(101) surface of α-cristobalite SiO₂ with 4.9 single Si-OH groups per nm², reaction O-H* + MoOCl4 → O-MoCl4(OH)*, 1.63 nm² periodic slab, gas held at 10 Pa / transition-state theory on rev-vdW-DF2//r²SCAN+rVV10 (remark: this method missed its lab check on sticking probabilities; a higher saddle may lie on the way; with estimated vibrations) / log10 of the rate constant from the adsorbed state in s⁻¹ at 250 °C 8.6